| Compound | Case | Method | Remark | Result |
|---|---|---|---|---|
| the reaction HCN* → CH* + N* on Ir(111) | - | RPBE//rev-vdW-DF2 | not checked against measurements | energy of reaction with all species adsorbed separately -0.80 eV |
| CNH2(ads) → CNH(ads) + H(ads) on the Co(0001) surface | - | RPBE//rev-vdW-DF2 | not checked against measurements | energy of reaction with all species adsorbed separately 0.19 eV |
| clean (110) facet of Mo | reaction MoCl5 → MoCl4* + Cl* at a full inhibitor layer of ethanethiol (bound by EtSH → C2H5S* + ½ H2; 5.9 per nm²), less one molecule per cell,, 1.54 nm² supercell | optB88-vdW//r2SCAN+rVV10 | not checked against measurements; the inhibitors move aside, over an unknown barrier | reaction energy to the adsorbed products, relative to the separated reactants -3.45 eV |
| AlHF* → AlF* + H* on the Al-terminated RuAl(100) surface | - | r2SCAN+rVV10//rev-vdW-DF2 | this method puts whole depositions too far uphill | energy of reaction with all species adsorbed separately 0.84 eV |
| reaction Mo((CH3)3CN)(N(CH3)2)2* → Mo(N(CH3)2)2* + (CH3)3CN* on Si-terminated hexagonal MoSi2(10-11) | - | r2SCAN+rVV10//rev-vdW-DF2 | this method puts whole depositions too far uphill | energy of reaction with all species adsorbed separately -0.64 eV |
| the reaction Mo(NH)(CO)* → Mo(NH)* + CO* on Mo/N-terminated β-Mo2N(001) | - | optB88-vdW//rev-vdW-DF2 | this method puts whole depositions too far uphill; the program warned about an electronic state | energy of reaction with all species adsorbed separately 0.50 eV |
| otherwise H-terminated Ge(001)-(2×1) with one B atom as the dimer partner of the first atom | reaction Cl* + H* → HCl(g) (recombinative desorption) at neighbouring atoms of two dimers in one row (Ge-Cl and Ge-H), no H on B, 2.56 nm² surface cell | HSE06-D3(BJ)//r2SCAN+rVV10 with a ωB97M-V cluster correction | not checked against measurements | reaction energy ΔEr to the isolated products 2.44 eV |
| surface reaction BI* + H* → HI* + B* on the Cu(111) surface | - | rev-vdW-DF2 | not checked against measurements | energy of reaction with all species adsorbed separately 1.90 eV |
| the reaction AlH(CH3)2Br* → AlH(CH3)Br* + CH3* on Al-terminated Al3Ta(110) | - | r2SCAN+rVV10//rev-vdW-DF2 | this method puts whole depositions too far uphill | energy of reaction with all species adsorbed separately -0.43 eV |
| methylated silica glass (SiCOH) with three Si atoms for every two methyl groups (simulation cell Si27C18O45H54) | reaction Si-O + HF → Si-F + H-O of one molecule with one Si-O bond, at one Si–O–Si linkage of 134°, 1.63 Å breaking bond selected for a low-energy saddle point, target Si bonded to 3 O and 1 C, leaving O to 2 Si | rev-vdW-DF2 on r2SCAN+rVV10 geometries | the same calculation in r2SCAN+rVV10 missed its lab check on reaction energies; the glass is a bond-switching model | energy change on reaction, starting from the free gas and the gas-free glass (negative when favoured) -0.25 eV |
| elementary step SiH2N(CH3)2* + * → SiHN(CH3)2* + H* on C54-TiSi2(111) with Si termination | - | r2SCAN+rVV10//rev-vdW-DF2 | not checked against measurements | energy of reaction with all species adsorbed separately 0.13 eV |
| OSG (SiCOH) with one methyl group per Si atom (modeled as Si22C22O33H66) | reaction Si-O + H2O → Si-OH + H-O of one molecule with one Si-O bond, a single typical 1.63 Å bond between the attacked Si (bound to 3 O, 1 C) and the leaving O (bound to 2 Si, bond angle 130°) | r2SCAN+rVV10 | this method missed its lab check on reaction energies; the glass is a bond-switching model | energy change on reaction, starting from the free gas and the gas-free glass (negative when favoured) -0.01 eV |
| the reaction Al(CH3)3* + IrCl(CO)3* → Al(CH3)3Cl* + Ir(CO)3* on Al/Ir-terminated IrAl(110) | - | r2SCAN+rVV10//rev-vdW-DF2 | this method puts whole depositions too far uphill; a bond is so stretched that an adsorbate may be little more than its pieces | energy of reaction with all species adsorbed separately -0.10 eV |
| the reaction Hacac* → acac* + H* on Si-terminated CoSi2(111) | Hacac: acetylacetone (enol), acac: acetylacetonate | RPBE//rev-vdW-DF2 | not checked against measurements | energy of reaction with all species adsorbed separately -0.66 eV |
| the reaction Al(CH3CH(CH2)CH3)Cl2* → AlCl2* + CH3CH(CH2)CH3* on Al/Ni-terminated NiAl(110) | - | r2SCAN+rVV10//rev-vdW-DF2 | this method puts whole depositions too far uphill | energy of reaction with all species adsorbed separately 0.44 eV |
| SiI3OH* → SiI2OH* + I* on the Si-terminated Mo3Si(110) surface | - | r2SCAN+rVV10//rev-vdW-DF2 | not checked against measurements | energy of reaction with all species adsorbed separately -0.49 eV |
| reaction NH3* → NH2* + H* on Ru(0001) precovered with 1.3 dmpd per nm² | 1.59 nm² cell, dmpd: 2,4-dimethylpentadienyl | r2SCAN+rVV10//rev-vdW-DF2 | not checked against measurements | energy of reaction with all species adsorbed separately -0.39 eV |
| cyclo[CH2CH2CH2CHCH]* → cyclo[CH2CH2CHCHCH]* + H* on W(110) | - | RPBE//rev-vdW-DF2 | not checked against measurements | energy of reaction with all species adsorbed separately -0.11 eV |
| the reaction AlH(N(CH3)3)* → AlH* + N(CH3)3* on Al-terminated θ-CuAl2(001) | - | r2SCAN+rVV10//rev-vdW-DF2 | this method puts whole depositions too far uphill | energy of reaction with all species adsorbed separately 0.01 eV |
| reaction AlClI2(a) → AlI2(a) + Cl(a) on Al-terminated γ-TiAl(110) | - | RPBE//rev-vdW-DF2 | this method puts whole depositions too far uphill | energy of reaction with all species adsorbed separately 0.03 eV |
| bare TiN(100) slab | reaction MoF6 → MoF5* + F* at a full inhibitor layer of bis(dimethylamino)dimethylsilane (bound by SiMe2(NMe2)2 → SiC4H12N* + C2H6N*; 1.1 per nm²), less one molecule per cell,, 1.78 nm² supercell | r2SCAN+rVV10 | not checked against measurements | reaction energy to the adsorbed products, relative to the separated reactants -7.47 eV |
| otherwise clean Si(001)-2×1 | reaction CH3* + H* → CH4(g) (recombinative desorption) at the two atoms of one dimer (Ge-CH3 and Ge-H), 2.36 nm² cell | r2SCAN+rVV10 | not checked against measurements; other bonds change too; the surface rearranged as it relaxed | reaction energy ΔEr to the isolated products 0.99 eV; pre-desorption reaction energy (to adsorbed products) 0.79 eV; energy of desorption of the gaseous product 0.20 eV |
| SiOCH model surface of methylated a-SiO2 (2.8 Si-CH3/nm², 1.4 OH/nm²) | reaction O-H* + SiH(NMe2)3 → O-Si(NMe2)3* + H2 (SiH(NMe2)3 = tris(dimethylamino)silane), 1.45 nm² supercell | optB88-vdW//r2SCAN+rVV10 | not checked against measurements; one patch of a glass that a learned potential made; the slab may have a lower form | reaction energy to the adsorbed products, relative to the separated reactants -2.07 eV; E(separated products) − E(separated reactants) -1.95 eV; energy required to desorb the gaseous product 0.12 eV |
| cyclo[CH(O)CH2CH2CHCHCH2CH2CH]* → cyclo[CCH2CH2CH(O)CHCH2CH2CH]* + H* on Rh(211) | - | optB88-vdW//rev-vdW-DF2 | not checked against measurements | energy of reaction with all species adsorbed separately -0.23 eV |
| the reaction Ni(CH2CHCH2)2* + H* → Ni(CH2CHCH2)* + CH3CHCH2* on Ni-terminated δ-Ni2Si(100) (axes b < a < c) | - | optB88-vdW//rev-vdW-DF2 | this method puts whole depositions too far uphill | energy of reaction with all species adsorbed separately -0.84 eV |
| amorphous Si2N2O surface bearing 1.7 NH2 groups, 3.4 OH groups and 3.4 NH groups per square nanometer | etch step (*NH)(*O)SiF2 + HF(g) → (*O)SiF3···*NH2 (HF adding across the Si-N back bond; once the site has reacted with 1 HF), before the step, the reacting Si has bonded neighbors F at 1.58 and 1.60 Å, O at 1.62 Å and N at 1.68 Å, simulation cell area 1.18 nm² | RPBE//r2SCAN+rVV10 | not checked against measurements; its edge-sharing tetrahedra may be unusually reactive; one patch of a glass that a learned potential made; one site of one small amorphous model; the surface is metastable, as it has a lower form | energy of the product state with respect to the non-interacting reactants 0.12 eV |
| reaction SiH3* → SiH2* + H* on Si-terminated ZrSi2(021) (axes c < a < b) | - | optB88-vdW//rev-vdW-DF2 | not checked against measurements | energy of reaction with all species adsorbed separately -0.17 eV |
| otherwise H-passivated 4H-SiC(000-1) surface with bilayer-high steps | reaction Cl* + H* → HCl(g) (recombinative desorption) at an atom of a step's edge and the lower terrace's nearest (Si-Cl and C-H), 2.62 nm² surface cell | HSE06-D3(BJ)//r2SCAN+rVV10 | not checked against measurements | reaction energy ΔEr to the isolated products 4.81 eV; pre-desorption reaction energy (to adsorbed products) 4.30 eV; energy of desorption of the gaseous product 0.51 eV |
| Al2O3 in non-crystalline form | reaction Al-O + HBr → Al-Br + H-O of one molecule with one Al-O bond, lowest value found among bonds of this type | rev-vdW-DF2 on r2SCAN+rVV10 geometries | the same calculation in r2SCAN+rVV10 missed its lab check on reaction energies; a learned potential made the glass; the search is unsure in glasses with a metal; the attacked bond doesn't fully break | energy change on reaction, starting from the free gas and the gas-free glass (negative when favoured) 0.08 eV |
| the reaction Ta(NH3)I* → TaI* + NH3* on N-terminated ε-TaN(10-11) | - | RPBE//rev-vdW-DF2 | this method puts whole depositions too far uphill | energy of reaction with all species adsorbed separately -0.40 eV |
| (001)-oriented Si with an otherwise H-saturated 2×1 surface reconstruction | reaction Ga(C2H5)2* → GaH(C2H5)* + C2H4(g) (β-hydride elimination; the group's β H atom goes to the Ga atom that bore the alkyl) at the two atoms of one dimer (Si-Ga(C2H5)2 and Si-H), 2.36 nm² supercell | r2SCAN+rVV10 | not checked against measurements | ΔE_rxn (to separated products) 1.48 eV |
| CH3C(CH3)OH(ads) → CH3C(CH3)O(ads) + H(ads) on the Ni(111) surface | - | r2SCAN+rVV10//rev-vdW-DF2 | not checked against measurements | energy of reaction with all species adsorbed separately -0.69 eV |